Simulation summary

formula	system	theory	remark	RA_doped − RA_clean [fΩ m²]	RA product [fΩ m²]	average reflection probability R [%]	area-normalised Landauer conductance, G/A [×10¹⁵ S/m²]
Sc at the Σ3 (110) twist grain boundary in bcc Mo	substituting for Mo, 4.75 solute atoms per nm²	LAK + Landauer transport	the same calculation in r2SCAN missed its lab check on pure metals' clean boundaries; the solute hardly binds there; the solute's site lies off the boundary plane; the solute changed the boundary's structure; may not be converged	0.427	1.22	57.5	0.4721
Mo substituting for Cu at the (211) twin boundary in θ-CuAl2	1.36 solute atoms per nm²	PBEsol + Landauer transport	the same calculation in r2SCAN missed its lab check on pure metals' clean boundaries; may include another fault beside the boundary; may not be converged	0.136	1.00	49.8	0.4961
bcc W Σ3 (112)[11̄0] coherent twin boundary with Ti at the boundary	substituting for W, 2.71 solute atoms per nm²	LAK + Landauer transport	the same calculation in r2SCAN missed its lab check on pure metals' clean boundaries; the solute hardly binds there; the solute's site lies off the boundary plane; may not be converged	0.24	1.35	49.6	0.3685
Σ3 (112)[11̄0] symmetric tilt grain boundary in L1₂ Al₃Sc with S at the Al site	0.61 solute atoms per nm²	PBEsol + Landauer transport	the same calculation in r2SCAN missed its lab check on pure metals' clean boundaries; may not be converged	0.040	1.77	50.0	0.2821
Ag at the Σ11 [11̄0] symmetric tilt grain boundary with (113) boundary plane in fcc Rh	substituting for Rh, 1.19 solute atoms per nm²	LAK + Landauer transport	the same calculation in r2SCAN missed its lab check on pure metals' clean boundaries; may not be converged	0.049	0.235	35.9	1.526
Cl-doped Σ5 (001) twist grain boundary of fcc Ir	substituting for Ir, 1.35 solute atoms per nm²	PBEsol + SOC + Landauer transport	the same calculation in r2SCAN missed its lab check on pure metals' clean boundaries; may not be converged	0.062	0.673	56.4	0.8379
O at the Σ5 (210)[001] symmetric tilt grain boundary in fcc Al	interstitial, 5.61 solute atoms per nm²	LAK + Landauer transport	the same calculation in r2SCAN missed its lab check on pure metals' clean boundaries; the solute changed the boundary's structure; may not be converged	0.321	0.770	51.6	0.6704
Ta in the Cu (fcc) Σ27 (115)[11̄0] symmetric tilt grain boundary	substituting for Cu, 1.0 solute atoms per nm²	PBEsol + Landauer transport	the same calculation in r2SCAN missed its lab check on pure metals' clean boundaries; may depend on the cell's size; may not be converged; the boundary changed form in its last relaxation	0.22	0.342	27.9	0.8168
hcp Ru (112̄4)[11̄00] symmetrical tilt grain boundary containing Sn	substituting for Ru, 3.1 solute atoms per nm²	PBEsol + Landauer transport	the same calculation in r2SCAN missed its lab check on pure metals' clean boundaries; may not be converged	0.016	0.758	57.0	0.7527
Ti substituting for Al at the Σ7 (321)[-111] symmetric tilt grain boundary in CsCl-type RuAl	3.0 solute atoms per nm²	PBEsol + Landauer transport	the same calculation in r2SCAN missed its lab check on pure metals' clean boundaries; the solute hardly binds there; the solute's site lies off the boundary plane; may not be converged	0.36	1.43	66.2	0.4630
substitutional Mo on the Al site of the Σ9(221)[11̄0] symmetric tilt grain boundary in CsCl-type NiAl	4.06 solute atoms per nm²	PBEsol + Landauer transport	the same calculation in r2SCAN missed its lab check on pure metals' clean boundaries; a lower structure may exist; may not be converged	0.57	1.63	63.5	0.3890
Mn substituting for Co at the Σ9 (221)[1-10] symmetric tilt grain boundary in fluorite CoSi2	2.36 solute atoms per nm²	PBEsol + Landauer transport	the same calculation in r2SCAN missed its lab check on pure metals' clean boundaries; a lower, rearranged form isn't counted; what a magnetic solute adds depends strongly on the functional; the functionals differ on the solute's moment; may not be converged	-0.28	1.61	56.9	0.3533